We ran PBEsol+D3(BJ) on MgCdZn2O4 (space group P3m1) and found that its m_e* is 0.16 mₑ. We ran WC on the (1 0 0) surface of lanthanum palladium germanide (LaPd₂Ge₂) (space group I4/mmm) (8.8 Å film) (remark: doubtful: it includes the strain energy of another functional's geometry) and found that its surface formation energy is 1.29 J/m^2.